Formula; Space group; Case; Theory; Density of electronic states g(E) within roughly 0.4 eV on either side of the Fermi level [states/eV per atom]
Co2C; Pnnm; Sn substituting for Co, 1 in 16; r²SCAN; 0.778
D011 nickel trialuminide; -; silver atom occupying a nickel lattice site, sublattice concentration 1/8; MS1; 0.276
Mg3Pt3Zn2; P63/mcm; -; GAM; 0.374
Sn₄Pd₂Sb; R3̄m; neutral tin vacancy (4-fold site), supercell size: 28 atoms; r²SCAN; 0.432
Ti2Mo8Ge3Si3; P1; neutral Ge vacancy (next to 2 Ge and 8 Mo), 32-atom cell; r2SCAN+SOC; 0.534
Zr6AuSn2; P31m; neutral Au-on-Zr antisite (13-fold site), 27-atom cell; HSE12s; 0.728
Zn₈RuMg₃; P3m1; tin atom occupying a magnesium lattice site (next to 1 Mg, 3 Ru and 12 Zn), sublattice concentration 1/9; WC; 0.257
SnSc₄GeN; Cmcm; -; HSE03; 0.604